Simulation summary

We ran DFT (PBEsol) on the (100) surface of TaIr5 (Cmmm) (5.8 Å film) and found that its workfunction is 5.17 eV.

We ran DFT (PBEsol) on the (11$\bar{2}$0) facet of rhombohedral V$_2$CS (R$\bar{3}$m) (9.1 Å slab) and found that its workfunction is 4.32 eV.

When the (110) facet of cubic AlNiRuMg (F$\bar{4}$3m) (16.8 Å slab) is calculated with MVS, the workfunction is 4.39 eV.

When the (100) surface of SnGe7C2 (I-4m2) (5.6 Å film) is calculated with r2SCAN meta-GGA (remark: doubtful: the cells may differ in a second way, such as a distortion that only some of them made, so their differences needn't come from the stated change), the workfunction is 4.93 eV.

When a (110) film of ZrAu2 (about 10 Å thick, with Ag for the outermost Au) is calculated with DFT (PBEsol), the workfunction is 4.43 eV.

We ran r2SCAN+SOC on the (100) facet of tetragonal Mo$_5$Ta$_3$ (I4mm) (6.7 Å slab) and found that its workfunction is 4.68 eV.

We ran DFT (PBEsol) on the (11$\bar{2}$0) facet of rhombohedral ZrSc$_2$N$_2$ (R$\bar{3}$m) (9.6 Å slab) and found that its workfunction is 3.04 eV.

We ran DFT (PBEsol) on the (110) facet of L21 SnCo$_2$Ti (8.5 Å slab) and found that its workfunction is 4.34 eV.

When a Bi-on-S substitution (site 1 of 5) in a sheet of Sn$_4$TiS$_5$Se$_5$ (on 1 of 10 sublattice sites) is calculated with r2SCAN meta-GGA (remark: doubtful), the workfunction is 4.97 eV.

When an atomically thin sheet of triclinic ReNbS$_4$ (P$\bar{1}$) (2 ML) is calculated with DFT-LDA, the workfunction is 6.00 eV.

We ran HSE06 hybrid DFT on the (001) facet of cubic HgPd (P2$_1$3) (5.2 Å slab) and found that its workfunction is 4.30 eV.

When the (001) facet of orthorhombic Pd$_2$Co (Immm) (12.1 Å slab) is calculated with r2SCAN meta-GGA, the workfunction is 4.38 eV.

When the (001) facet of tetragonal In$_4$BaGe$_2$ (P4$_2$/mnm) (11.2 Å slab) is calculated with optB88-vdW, the workfunction is 3.62 eV.

We ran r2SCAN meta-GGA on the (100) facet of monoclinic GaPd$_2$Ca$_2$ (C2/c) (9.5 Å slab) and found that its workfunction is 3.13 eV.

When the (101) surface of Nb2Ru3Al (P4/mmm) (11.7 Å film) is calculated with BEEF-vdW, the workfunction is 3.84 eV.

When the (010) surface of La5FeAg2 (Pbam) (12.2 Å film) is calculated with DFT-LDA, the workfunction is 3.28 eV.